Relaxed structures from a DFT study of these cases:
- an O vacancy with 2 La in place of 2 Hf beside it near the interface of monoclinic HfO2(001) on amorphous SiO2
- an O vacancy near the interface of monoclinic HfO2(001) on amorphous SiO2

They can include metastable forms and reference structures, such as a clean host or a free molecule. Learned potentials proposed many of the starting structures, and made any amorphous part.

A periodic cell (Hf48La2O177Si39), relaxed in HSE06:
266
Lattice="11.4649 0 0 0.1224 11.5557 0 0 0 26.6217" pbc="T T T"
O 0.505 4.017 0.003
O 10.458 1.774 0.067
O 2.837 8.583 0.057
O 7.902 8.793 0.085
O 3.416 11.263 0.057
O 1.14 6.668 0.168
O 6.106 4.09 0.276
O 2.741 2.235 0.481
O 9.599 5.209 0.495
O 0.542 9.239 0.474
O 7.405 0.195 0.588
O 5.413 6.954 0.709
Hf 5.636 11.342 0.673
Hf 3.507 6.717 0.91
Hf 9.957 8.941 0.951
Hf 0.744 2.152 1.185
Hf 7.713 4.408 1.213
Hf 9.079 0.712 1.374
Hf 4.681 3.127 1.371
Hf 0.087 5.508 1.546
Hf 2.362 10.029 1.523
Hf 6.777 7.918 1.644
O 3.57 4.835 1.717
O 1.157 0.243 1.753
O 8.265 2.605 1.779
O 5.808 9.654 1.852
O 10.585 7.275 1.968
O 5.421 1.369 2.331
O 7.693 6.085 2.417
O 10.082 10.607 2.37
O 0.858 3.696 2.497
O 3.235 8.275 2.523
O 10.775 1.654 2.698
O 8.573 8.58 2.691
O 3.816 10.882 2.745
O 6.257 3.929 2.79
O 1.624 6.189 2.784
O 8.095 0.468 3.246
O 3.485 2.766 3.187
O 10.273 5.027 3.173
O 1.197 9.654 3.227
O 5.836 7.495 3.446
Hf 0.279 11.468 3.629
Hf 7.096 2.198 3.655
Hf 2.563 4.535 3.658
Hf 9.449 6.878 3.678
Hf 4.784 9.262 3.716
Hf 3.918 0.97 4.003
Hf 10.805 3.262 4.109
Hf 6.268 5.602 4.131
Hf 1.717 7.85 4.093
Hf 8.614 10.213 4.074
O 1.89 0.667 4.396
O 4.274 5.29 4.43
O 6.601 9.949 4.413
O 8.805 2.93 4.47
O 11.177 7.469 4.532
O 5.812 1.224 5.002
O 10.494 10.463 5.024
O 1.25 3.542 5.05
O 8.161 5.843 5.065
O 3.583 8.166 5.109
O 11.105 1.371 5.307
O 8.906 8.292 5.345
O 4.323 10.632 5.316
O 6.56 3.68 5.355
O 2.023 5.982 5.364
O 3.545 1.955 5.857
O 10.43 4.313 5.866
O 1.304 8.902 5.877
O 8.224 11.2 5.893
O 5.898 6.494 5.99
Hf 1.546 1.613 6.26
Hf 8.433 3.939 6.311
Hf 3.881 6.244 6.321
Hf 10.801 8.522 6.321
Hf 6.227 10.865 6.263
Hf 9.849 0.313 6.704
Hf 5.273 2.645 6.688
Hf 0.706 4.946 6.72
Hf 7.642 7.243 6.743
Hf 3.036 9.57 6.716
O 6.621 9.002 7.019
O 8.924 2.134 7.112
O 4.313 4.427 7.1
O 2.121 11.364 7.085
O 11.299 6.762 7.186
O 6.141 0.939 7.636
O 10.822 10.166 7.642
O 1.588 3.238 7.656
O 8.497 5.547 7.699
O 3.907 7.846 7.692
O 0.05 1.139 7.913
O 4.728 10.416 7.899
O 6.981 3.508 7.98
O 2.377 5.786 8.007
O 9.308 8.061 8.015
O 11.03 4.56 8.449
O 4.196 2.31 8.477
O 1.938 9.185 8.487
O 8.874 11.519 8.491
O 6.568 6.912 8.602
Hf 5.575 8.675 8.848
Hf 7.892 1.779 8.922
Hf 3.273 4.091 8.945
Hf 1.016 11.006 8.938
Hf 10.169 6.345 9.001
Hf 4.651 0.499 9.251
Hf 0.129 2.762 9.3
Hf 9.357 9.714 9.344
Hf 7.072 5.103 9.399
Hf 2.357 7.406 9.362
O 7.31 9.389 9.593
O 2.702 0.028 9.75
O 9.614 2.252 9.839
O 5.022 4.846 9.806
O 0.416 6.943 9.92
O 2.021 3.055 10.237
O 11.208 9.943 10.209
O 6.513 0.769 10.263
O 8.871 5.416 10.317
O 4.285 7.668 10.293
O 0.511 0.943 10.536
O 5.053 10.109 10.475
O 7.193 3.216 10.557
O 2.744 5.54 10.637
O 9.516 7.955 10.816
O 11.304 3.978 10.929
O 4.246 1.653 10.989
O 1.972 8.711 11.073
O 8.805 10.796 11.088
Hf 6.952 10.337 11.374
Hf 2.338 1.149 11.533
Hf 4.677 5.894 11.527
O 6.642 6.126 11.483
Hf 11.447 8.183 11.702
Hf 5.955 2.194 11.796
La 9.252 3.543 11.841
Hf 3.657 9.319 11.753
Hf 1.38 4.587 11.944
La 10.453 0.007 12.21
O 4.927 3.961 12.434
Hf 8.276 7.118 12.414
O 7.056 8.713 12.395
O 3.371 11.102 12.402
O 1.386 6.714 12.699
O 2.435 3 12.768
O 6.163 0.153 12.877
O 3.925 7.623 12.931
O 11.126 9.606 12.923
O 10.388 6.944 13.044
O 1.058 0.707 13.193
O 7.225 2.789 13.328
O 11.372 4.499 13.361
O 8.808 5.158 13.394
O 3.254 5.28 13.415
Si 3.784 3.494 13.553
Si 2.69 6.803 13.639
O 4.618 1.913 13.664
O 9.323 1.489 13.77
Si 10.302 5.563 13.933
Si 5.368 0.598 14.205
O 1.927 9.856 14.286
O 8.28 7.438 14.43
Si 8.045 2.049 14.474
Si 1.29 11.369 14.501
O 3.592 3.525 15.146
O 2.409 7.417 15.116
O 6.69 1.065 15.191
O 4.722 11.163 15.188
O 11.287 11.209 15.206
O 10.492 5.418 15.539
O 2.162 0.49 15.591
Si 1.948 8.897 15.599
O 9.337 9.428 15.767
Si 8.552 7.991 15.88
O 8.163 2.651 16.008
Si 10.752 10.046 16.216
O 0.478 8.926 16.263
Si 3.481 11.191 16.259
Si 4.174 3.755 16.598
O 7.115 8.08 16.599
O 3.015 9.669 16.571
Si 6.821 1.989 16.655
O 5.622 3.019 16.75
O 4.313 5.344 16.736
O 9.408 7.141 16.999
Si 10.478 5.94 17.064
O 0.507 6.449 17.439
O 3.769 0.47 17.57
O 4.769 7.83 17.632
O 3.177 3.089 17.669
O 10.534 10.692 17.673
O 6.933 1.048 17.92
Si 6.245 8.469 17.865
O 6.314 10.079 17.888
Si 4.277 6.336 18.002
O 10.149 4.869 18.277
Si 3.089 1.673 18.442
O 2.822 6.344 18.645
O 1.555 1.336 18.779
Si 6.942 11.231 18.818
Si 1.264 6.617 18.853
O 5.326 5.695 19.041
Si 10.063 10.889 19.197
O 6.746 7.885 19.306
O 8.445 10.919 19.312
O 1.105 8.104 19.413
O 10.587 0.712 19.72
Si 10.844 4.57 19.745
O 3.996 1.794 19.758
O 11.453 3.097 19.893
O 0.618 5.592 19.91
Si 0.462 1.574 19.963
Si 6.282 6.517 20.044
O 5.872 11.345 20.008
O 10.64 9.7 20.123
O 7.531 5.573 20.357
Si 0.647 9.148 20.52
O 1.768 10.324 20.521
Si 4.796 0.836 20.783
O 9.852 4.773 21.003
O 1.19 1.16 21.37
O 5.421 6.798 21.393
O 5.896 1.73 21.531
Si 8.394 5.032 21.608
O 3.65 0.099 21.68
Si 2.167 11.361 21.713
O 5.221 4.184 21.92
O 0.583 8.532 22.015
O 7.75 3.635 22.173
Si 6.256 3.031 22.391
Si 5.008 5.685 22.497
O 8.354 6.2 22.744
O 3.52 5.797 23.047
O 1.673 10.647 23.101
Si 0.727 9.328 23.418
O 5.994 5.811 23.768
O 6.035 2.499 23.908
O 10.734 9.755 23.936
Si 7.373 6.582 23.996
O 7.073 8.136 24.243
O 10.101 0.641 24.303
O 1.65 4.675 24.297
O 11.231 2.914 24.371
Si 3.168 5.148 24.503
O 8.239 10.37 24.472
O 3.501 1.389 24.557
O 1.307 8.359 24.565
O 10.636 5.41 24.723
Si 9.766 10.714 24.784
Si 4.764 2.405 24.885
O 4.072 3.852 24.875
Si 0.296 4.3 25.023
Si 11.067 1.552 25.176
O 8.077 5.975 25.324
Si 7.234 9.381 25.284
O 1.099 1.01 25.647
O 3.408 6.188 25.652
O 5.897 10.153 25.688
Si 9.635 6.133 25.758
Si 2.738 1.036 25.949
O 10.095 7.638 25.981
Si 1.342 8.15 26.164
O 5.159 1.782 26.344
O 9.932 10.703 26.398

A periodic cell (Hf48La2O177Si39, charge -1, net moment 1 μB), relaxed in HSE06:
266
Lattice="11.4649 0 0 0.1224 11.5557 0 0 0 26.6217" pbc="T T T"
O 0.522 4.056 0.024
O 10.494 1.808 0.083
O 2.867 8.618 0.072
O 7.932 8.817 0.081
O 3.448 11.3 0.064
O 1.16 6.711 0.17
O 6.173 4.131 0.29
O 2.778 2.275 0.495
O 9.631 5.271 0.481
O 0.58 9.289 0.493
O 7.443 0.223 0.618
O 5.435 6.994 0.736
Hf 5.671 11.38 0.706
Hf 3.529 6.757 0.946
Hf 9.992 8.989 0.96
Hf 0.782 2.2 1.2
Hf 7.773 4.45 1.235
Hf 9.12 0.754 1.394
Hf 4.744 3.172 1.393
Hf 2.409 10.075 1.536
Hf 0.129 5.557 1.56
O 3.623 4.869 1.728
Hf 6.819 7.949 1.654
O 1.198 0.287 1.75
O 8.319 2.647 1.792
O 5.862 9.689 1.866
O 10.623 7.319 1.965
O 5.48 1.415 2.352
O 7.744 6.132 2.431
O 10.133 10.653 2.376
O 0.914 3.745 2.511
O 3.292 8.329 2.54
O 10.823 1.707 2.705
O 8.617 8.632 2.687
O 3.882 10.938 2.736
O 6.311 3.976 2.806
O 1.693 6.243 2.769
O 3.559 2.823 3.212
O 10.323 5.078 3.178
O 1.263 9.712 3.248
O 8.157 0.523 3.269
O 5.897 7.546 3.467
Hf 0.338 11.526 3.637
Hf 7.157 2.253 3.683
Hf 2.622 4.585 3.673
Hf 9.496 6.935 3.686
Hf 4.846 9.315 3.729
Hf 3.983 1.018 4.023
Hf 10.864 3.315 4.129
Hf 1.78 7.898 4.112
Hf 8.67 10.259 4.087
Hf 6.322 5.65 4.157
O 1.95 0.749 4.377
O 4.328 5.348 4.439
O 6.659 10.007 4.42
O 8.866 2.996 4.477
O 11.234 7.531 4.515
O 5.88 1.278 5.02
O 10.557 10.517 5.018
O 1.316 3.599 5.063
O 8.223 5.897 5.079
O 3.655 8.217 5.127
O 11.164 1.429 5.297
O 8.959 8.348 5.328
O 4.384 10.691 5.311
O 6.624 3.738 5.367
O 2.079 6.041 5.362
O 3.615 1.994 5.889
O 10.5 4.362 5.884
O 1.373 8.925 5.892
O 8.291 11.237 5.911
O 5.957 6.536 6.013
Hf 1.606 1.679 6.263
Hf 8.497 4.009 6.334
Hf 3.934 6.306 6.347
Hf 10.857 8.586 6.312
Hf 6.289 10.916 6.282
Hf 9.918 0.373 6.707
Hf 5.346 2.704 6.715
Hf 0.773 5.018 6.748
Hf 3.11 9.622 6.73
Hf 7.702 7.299 6.761
O 6.682 9.051 7.023
O 2.145 11.396 7.013
O 8.983 2.192 7.104
O 4.388 4.487 7.104
O 11.336 6.819 7.166
O 6.227 0.993 7.647
O 10.896 10.225 7.614
O 1.664 3.302 7.666
O 8.569 5.605 7.722
O 3.99 7.898 7.727
O 0.123 1.221 7.89
O 4.794 10.477 7.889
O 7.049 3.574 7.987
O 2.456 5.854 8.004
O 9.357 8.13 7.974
O 8.857 0.042 8.504
O 4.327 2.403 8.526
O 11.107 4.642 8.478
O 2.046 9.272 8.502
O 6.656 6.977 8.633
Hf 7.972 1.84 8.923
Hf 5.656 8.747 8.894
Hf 1.093 11.075 8.899
Hf 3.359 4.169 8.96
Hf 10.239 6.458 9.007
Hf 4.735 0.556 9.266
Hf 0.224 2.848 9.302
Hf 9.393 9.759 9.338
Hf 7.11 5.165 9.437
Hf 2.49 7.497 9.417
O 2.752 0.23 9.617
O 7.347 9.52 9.593
O 9.706 2.336 9.822
O 0.528 7.039 9.846
O 5.09 4.884 9.853
O 2.138 3.112 10.244
O 11.295 10.024 10.166
O 6.63 0.791 10.275
O 8.932 5.51 10.358
O 4.437 7.697 10.367
O 0.554 1.02 10.501
O 7.293 3.249 10.544
O 5.103 10.204 10.46
O 2.834 5.588 10.639
O 9.661 7.947 10.685
O 11.454 4.037 10.962
O 4.377 1.572 11.072
O 2.129 8.719 11.094
O 8.886 10.703 11.08
Hf 2.356 1.226 11.484
O 6.703 6.049 11.516
Hf 6.996 10.409 11.51
Hf 4.718 5.915 11.618
Hf 0.107 8.241 11.637
Hf 6.166 2.172 11.812
La 9.372 3.684 11.797
Hf 3.842 9.44 11.857
Hf 1.544 4.627 12.023
La 10.501 0.041 12.065
O 7.205 8.644 12.205
Hf 8.38 7.083 12.324
O 2.934 11.074 12.258
O 5.024 3.852 12.5
O 1.425 6.769 12.613
O 2.554 2.94 12.803
O 11.118 9.67 12.808
O 7.382 0.571 12.905
O 10.468 7.04 13.029
O 3.977 7.714 13.003
O 5.412 10.57 13.076
O 0.882 0.905 13.335
O 7.465 2.958 13.306
O 0.056 4.59 13.415
O 8.966 5.208 13.399
O 3.294 5.392 13.351
Si 3.988 3.127 13.536
O 4.768 1.606 13.607
Si 2.7 6.889 13.601
Si 8.109 1.635 13.937
Si 10.434 5.666 13.937
Si 4.987 0.071 14.248
O 8.184 7.408 14.329
O 1.651 10.017 14.381
Si 0.947 11.495 14.596
O 2.225 7.502 15.035
O 10.831 11.232 15.031
O 3.805 3.44 15.075
O 3.889 11.117 15.126
O 6.102 0.266 15.406
O 8.121 1.665 15.561
O 10.605 5.591 15.552
Si 1.597 8.906 15.556
Si 8.285 7.936 15.801
O 8.94 9.442 15.786
O 1.542 0.481 15.96
O 11.508 8.849 15.995
Si 10.398 10.041 16.074
Si 6.742 1.362 16.397
O 6.809 7.955 16.447
Si 2.937 11.129 16.413
Si 4.471 3.554 16.52
O 5.856 2.71 16.552
O 2.488 9.595 16.746
O 4.665 5.135 16.756
O 9.107 7.076 16.943
Si 10.335 6.048 17.075
O 3.404 2.959 17.57
O 0.198 6.781 17.634
O 10.395 10.674 17.553
O 3.512 0.294 17.667
O 4.594 7.683 17.653
Si 6.086 8.309 17.819
O 7.013 0.78 17.867
Si 4.189 6.138 17.93
O 6.247 9.892 17.995
O 10.087 4.858 18.204
O 2.616 6.03 18.173
Si 3.093 1.652 18.453
O 1.531 1.569 18.817
Si 1.241 6.525 18.826
Si 6.977 11.046 18.847
Si 10.088 10.717 19.126
O 4.991 5.616 19.228
O 6.671 7.648 19.191
O 8.476 10.685 19.373
O 1.471 7.881 19.649
O 10.654 0.501 19.705
O 4.048 1.737 19.737
Si 10.749 4.516 19.678
O 0.641 5.388 19.801
O 11.138 2.979 19.929
O 10.804 9.463 19.871
Si 0.391 1.545 19.965
Si 6.139 6.389 20.046
O 5.942 11.295 20.06
O 7.368 5.401 20.321
Si 0.777 9.047 20.498
O 1.811 10.302 20.509
Si 4.841 0.799 20.78
O 9.791 4.894 20.925
O 1.171 1.143 21.354
O 5.902 1.728 21.548
O 5.442 6.799 21.457
Si 8.33 5.026 21.56
O 3.663 0.099 21.675
Si 2.18 11.361 21.693
O 5.247 4.187 22.002
O 0.574 8.56 22.03
O 7.783 3.616 22.196
Si 6.285 3.015 22.415
Si 5.026 5.693 22.563
O 8.276 6.234 22.657
O 3.531 5.806 23.091
O 1.69 10.667 23.091
Si 0.737 9.362 23.422
O 5.995 5.856 23.842
O 6.084 2.482 23.935
O 10.746 9.794 23.938
Si 7.385 6.632 23.97
O 7.097 8.188 24.229
O 10.129 0.68 24.313
O 1.702 4.642 24.335
O 11.225 2.96 24.392
Si 3.204 5.154 24.549
O 8.259 10.419 24.485
O 3.543 1.423 24.578
O 1.328 8.409 24.578
O 10.707 5.476 24.724
Si 9.787 10.755 24.793
Si 4.813 2.424 24.913
O 4.141 3.879 24.912
Si 0.323 4.332 25.042
Si 11.093 1.591 25.19
O 8.149 6.034 25.263
Si 7.257 9.419 25.291
O 1.133 1.06 25.645
O 3.426 6.202 25.692
Si 9.686 6.197 25.745
O 5.926 10.194 25.71
Si 2.769 1.076 25.965
O 10.143 7.702 25.976
Si 1.369 8.196 26.177
O 5.206 1.813 26.375
O 9.962 10.743 26.404

A periodic cell (Hf48La2O177Si39, charge -2), relaxed in HSE06:
266
Lattice="11.4649 0 0 0.1224 11.5557 0 0 0 26.6217" pbc="T T T"
O 0.517 4.065 0.032
O 10.493 1.814 0.088
O 2.86 8.627 0.081
O 7.926 8.824 0.089
O 3.445 11.307 0.068
O 1.153 6.718 0.174
O 6.169 4.141 0.292
O 2.769 2.283 0.497
O 9.625 5.279 0.487
O 0.572 9.295 0.501
O 7.439 0.227 0.623
O 5.425 7.004 0.746
Hf 5.665 11.39 0.722
Hf 3.519 6.766 0.962
Hf 9.984 8.997 0.972
Hf 0.776 2.207 1.212
Hf 7.766 4.458 1.244
Hf 9.114 0.762 1.404
Hf 4.741 3.183 1.404
Hf 2.403 10.084 1.549
Hf 0.122 5.565 1.573
O 3.615 4.875 1.728
Hf 6.81 7.956 1.668
O 1.192 0.295 1.754
O 8.313 2.655 1.79
O 5.855 9.697 1.87
O 10.615 7.327 1.969
O 5.474 1.42 2.352
O 7.737 6.139 2.437
O 10.126 10.659 2.378
O 0.907 3.751 2.518
O 3.285 8.336 2.547
O 10.815 1.713 2.708
O 8.61 8.639 2.694
O 3.877 10.947 2.739
O 6.303 3.982 2.806
O 1.69 6.251 2.772
O 3.556 2.834 3.217
O 10.319 5.088 3.185
O 8.152 0.532 3.274
O 1.259 9.723 3.256
O 5.89 7.556 3.474
Hf 7.15 2.262 3.693
Hf 2.614 4.593 3.687
Hf 9.489 6.945 3.701
Hf 4.837 9.325 3.743
Hf 0.33 11.536 3.651
Hf 3.974 1.027 4.037
Hf 10.858 3.322 4.143
Hf 1.772 7.906 4.129
Hf 8.661 10.266 4.102
Hf 6.315 5.657 4.172
O 1.941 0.761 4.377
O 4.321 5.358 4.44
O 6.65 10.015 4.423
O 8.858 3.01 4.473
O 11.226 7.542 4.518
O 5.872 1.289 5.018
O 10.55 10.528 5.022
O 1.312 3.61 5.067
O 8.218 5.908 5.083
O 3.649 8.23 5.134
O 11.157 1.44 5.299
O 8.953 8.358 5.334
O 4.376 10.703 5.315
O 6.617 3.748 5.363
O 2.074 6.052 5.364
O 3.605 1.998 5.894
O 10.492 4.366 5.888
O 1.365 8.927 5.902
O 8.281 11.239 5.915
O 5.95 6.542 6.019
Hf 1.595 1.685 6.279
Hf 8.487 4.016 6.345
Hf 10.846 8.594 6.333
Hf 6.279 10.921 6.297
Hf 3.925 6.315 6.362
Hf 9.906 0.382 6.726
Hf 5.339 2.715 6.725
Hf 3.102 9.63 6.75
Hf 0.764 5.027 6.766
Hf 7.694 7.307 6.784
O 6.674 9.058 7.027
O 2.128 11.398 7.006
O 8.963 2.196 7.092
O 4.377 4.496 7.103
O 11.323 6.828 7.167
O 6.21 0.999 7.637
O 10.89 10.232 7.621
O 1.653 3.307 7.669
O 8.563 5.608 7.726
O 3.983 7.901 7.733
O 0.112 1.228 7.891
O 4.786 10.478 7.893
O 7.034 3.583 7.977
O 2.446 5.857 8.006
O 9.347 8.142 7.986
O 8.852 0.051 8.509
O 4.325 2.418 8.529
O 11.099 4.654 8.479
O 2.042 9.281 8.512
O 6.651 6.983 8.639
Hf 7.954 1.853 8.937
Hf 5.654 8.755 8.915
Hf 1.075 11.083 8.916
Hf 3.348 4.175 8.974
Hf 10.22 6.465 9.028
Hf 4.721 0.566 9.277
Hf 0.206 2.858 9.318
Hf 2.479 7.5 9.435
Hf 9.381 9.777 9.378
Hf 7.103 5.16 9.461
O 2.732 0.255 9.591
O 7.341 9.53 9.603
O 9.694 2.365 9.795
O 0.516 7.031 9.846
O 5.075 4.892 9.859
O 2.13 3.121 10.246
O 11.296 10.015 10.176
O 6.615 0.801 10.25
O 8.913 5.53 10.367
O 4.433 7.706 10.373
O 0.538 1.034 10.507
O 7.282 3.252 10.526
O 5.093 10.214 10.465
O 2.821 5.597 10.649
O 9.651 7.958 10.693
O 11.438 4.047 10.968
O 4.351 1.552 11.076
O 2.119 8.682 11.105
O 8.877 10.745 11.104
Hf 2.346 1.223 11.491
O 6.683 6.057 11.527
Hf 6.977 10.445 11.54
Hf 4.701 5.9 11.641
Hf 0.1 8.235 11.653
Hf 6.161 2.167 11.843
La 9.344 3.638 11.843
Hf 3.845 9.425 11.864
Hf 1.52 4.628 12.034
La 10.528 0.04 12.129
O 7.224 8.667 12.217
O 2.868 11.032 12.191
Hf 8.37 7.085 12.327
O 4.991 3.852 12.506
O 1.407 6.764 12.642
O 2.526 2.944 12.804
O 11.115 9.629 12.848
O 7.154 0.564 12.898
O 10.452 7.018 13.022
O 3.973 7.683 13.001
O 5.324 10.495 13.101
O 7.454 2.918 13.246
O 0.935 0.899 13.371
O 11.507 4.579 13.429
O 8.941 5.204 13.412
O 3.272 5.379 13.368
Si 3.961 3.115 13.54
O 4.713 1.592 13.609
Si 2.692 6.878 13.614
Si 8.275 1.581 13.793
Si 10.412 5.651 13.939
Si 4.997 0.063 14.242
O 8.193 7.411 14.343
O 1.676 10.013 14.404
Si 0.977 11.495 14.631
O 3.784 3.446 15.079
O 2.246 7.495 15.056
O 3.872 11.158 15.131
O 10.867 11.21 15.051
O 6.078 0.214 15.429
O 8.11 1.651 15.459
O 10.593 5.582 15.557
Si 1.625 8.904 15.576
Si 8.299 7.931 15.814
O 8.968 9.428 15.818
O 1.542 0.469 16.016
O 11.539 8.837 16.028
Si 10.428 10.03 16.088
Si 6.78 1.357 16.317
Si 2.959 11.13 16.435
O 5.861 2.692 16.521
Si 4.487 3.539 16.507
O 6.822 7.953 16.462
O 4.679 5.123 16.762
O 2.525 9.588 16.764
O 9.108 7.063 16.966
Si 10.334 6.032 17.079
O 3.42 2.957 17.57
O 0.206 6.753 17.637
O 10.428 10.667 17.569
O 3.522 0.286 17.706
O 4.605 7.674 17.66
O 7.054 0.786 17.811
Si 6.093 8.315 17.825
Si 4.201 6.128 17.93
O 6.248 9.897 17.999
O 10.089 4.846 18.22
O 2.629 6.026 18.189
Si 3.102 1.66 18.459
O 1.538 1.589 18.826
Si 1.246 6.514 18.83
Si 6.993 11.077 18.804
Si 10.094 10.722 19.13
O 5.001 5.613 19.234
O 6.672 7.658 19.205
O 8.482 10.7 19.363
O 10.665 0.5 19.718
Si 10.753 4.513 19.691
O 1.459 7.875 19.652
O 4.041 1.767 19.757
O 0.648 5.381 19.813
O 10.797 9.467 19.893
Si 0.401 1.546 19.973
O 11.139 2.977 19.959
O 5.963 11.343 20.024
Si 6.141 6.396 20.051
O 7.371 5.411 20.333
Si 0.774 9.043 20.503
O 1.814 10.293 20.51
Si 4.85 0.813 20.77
O 9.795 4.899 20.939
O 1.187 1.137 21.358
O 5.439 6.804 21.463
O 5.901 1.731 21.567
Si 8.332 5.034 21.57
O 3.68 0.084 21.66
Si 2.196 11.354 21.688
O 5.243 4.192 22.011
O 0.579 8.558 22.038
O 7.78 3.626 22.209
Si 6.282 3.023 22.427
Si 5.023 5.699 22.569
O 8.277 6.243 22.667
O 3.529 5.816 23.099
O 1.709 10.662 23.091
Si 0.744 9.367 23.426
O 5.994 5.862 23.846
O 6.082 2.497 23.949
O 10.754 9.811 23.937
Si 7.382 6.641 23.978
O 7.09 8.196 24.237
O 10.122 0.69 24.32
O 1.696 4.658 24.343
O 11.226 2.968 24.399
O 8.261 10.418 24.487
O 3.54 1.432 24.584
Si 3.199 5.168 24.56
O 1.325 8.416 24.587
O 10.699 5.482 24.731
Si 9.788 10.761 24.798
Si 4.808 2.435 24.923
O 4.133 3.889 24.918
Si 0.319 4.341 25.052
Si 11.091 1.597 25.196
O 8.145 6.043 25.27
Si 7.253 9.428 25.3
O 1.13 1.059 25.641
O 3.422 6.216 25.701
O 5.925 10.208 25.714
Si 9.682 6.207 25.754
Si 2.763 1.082 25.971
O 10.137 7.712 25.978
Si 1.363 8.204 26.187
O 5.2 1.825 26.384
O 9.961 10.748 26.407
